Formula; Space group; System; Functional; Result
Pb4Zr3TiO12; #107; Pb 4f7/2 core electrons; HSE06; binding energy from the valence band top 135.07 eV
Sr3PBr3; I4132; -; r²SCAN+rVV10; "mean phonon frequency (Sr) 115 cm-1; mean phonon frequency (P) 228 cm-1; mean phonon frequency (Br) 89 cm-1"